Calculated properties

With r2SCAN molecular dynamics, we obtain for the As recoil in ordered In0.5Ga0.5As (CuAu-ordered zinc blende structure, bonded to 2 Ga and 2 In, 144-atom cell at 0 K, kicked about 3° off [-1-1-1], 2° from pointing at a bonded neighbour, on a line that passes 0.1 Å from the In atom 2.6 Å ahead, one trajectory after a recoil of 11.9 eV) a PKA displacement at t = 676.32 fs of 0.06 Å.
With r2SCAN molecular dynamics, we obtain for the Hf recoil in hafnia (monoclinic baddeleyite structure, axes a < b < c, β = 99°, bonded to 7 O, 192-atom cell at 0 K, kicked about 3° off the line of one of its bonds, towards that neighbour, 3° from pointing at a bonded neighbour, 112° from the c axis, on a line that passes 0.2 Å from the O atom 2.0 Å ahead, one trajectory after a recoil of 51.4 eV) a PKA displacement at t = 92.81 fs of 2.91 Å, a PKA displacement at t = 139.21 fs of 3.14 Å, a PKA displacement at t = 206.61 fs of 3.28 Å, a PKA displacement at t = 311.6 fs of 3.07 Å, a PKA displacement at t = 465.35 fs of 2.50 Å and a PKA displacement at t = 694.09 fs of 1.93 Å.
Calculations on the Sb recoil in antimony(III) telluride (tetradymite structure, bonded to 6 Te, 140-atom cell at 0 K, at r2SCAN+rVV10's lattice, kicked along [-0.07 1 -0.93 -0.04], 44° from pointing at a bonded neighbour, on a line that passes 2.0 Å from the Sb atom 3.8 Å ahead, one trajectory after a recoil of 9.95 eV) with r2SCAN molecular dynamics yield a PKA displacement at t = 8.03 fs of 0.32 Å, a PKA displacement at t = 10.9 fs of 0.43 Å, a PKA displacement at t = 16.73 fs of 0.65 Å, a PKA displacement at t = 22.79 fs of 0.88 Å, a PKA displacement at t = 36.19 fs of 1.31 Å and a PKA displacement at t = 52.06 fs of 1.75 Å.
With r2SCAN molecular dynamics, we obtain for the Sb recoil in aluminum antimonide (space group F-43m, #216) (bonded to 4 Al, 144-atom cell at 0 K, kicked along [-0.08 -1 -0.75], 33° from pointing at a bonded neighbour, on a line that passes 0.7 Å from the Sb atom 4.3 Å ahead, one trajectory after a recoil of 24.8 eV) a PKA displacement at t = 75.66 fs of 2.99 Å, a PKA displacement at t = 116.01 fs of 3.33 Å, a PKA displacement at t = 173.01 fs of 3.43 Å, a PKA displacement at t = 255.8 fs of 3.24 Å, a PKA displacement at t = 382.16 fs of 2.58 Å and a PKA displacement at t = 575.26 fs of 2.35 Å.